Compound, Symmetry, System, Theory, Result
Sc3Y2Al2N7, R-3m, -, TASK, mean electron mass 0.32 m_e
RuGa2, Fddd, +1.5% biaxial strain in the (001) plane, CAM-B3LYP, theoretical smallest direct gap 3.713 eV